compound & space group & functional & imaginary dielectric function ε$_2$ (interband only) at 0.5 eV & imaginary dielectric function ε$_2$ (interband only) at 0.75 eV & imaginary dielectric function ε$_2$ (interband only) at 1 eV & imaginary dielectric function ε$_2$ (interband only) at 1.25 eV & imaginary dielectric function ε$_2$ (interband only) at 1.5 eV & imaginary dielectric function ε$_2$ (interband only) at 2 eV \\
\hline
MgZrPd$_2$Cu$_2$Al$_2$ & #115 & DFT (r2SCAN) & 74 & 44 & 24 & 28 & 19 & 14 \\
Mg$_8$Ir$_2$Au & #12 & DFT (r2SCAN) & 79 & 50 & 34 & 27 & 24 & 17 \\